InGaZnO4 in the amorphous state, O atom (bonded to 2 In and 1 Zn; 3.79 Å from the defect) at interstitial H (charge -1; as a hydroxyl; nearest metals Ga at 2.4 Å, Ga at 2.5 Å, Ga at 2.7 Å, In at 2.8 Å and Ga at 2.9 Å)
functional: DFT-r2SCAN
remark: such values missed their lab check; a learned potential made the glass; it may ionize in a larger cell; metals trap two of the electrons, and in HSE06 such forms are almost never as stable as charge +1
C_Q (e²qQ/h) of ¹⁷O: 4.76 MHz
quadrupolar asymmetry: 0.46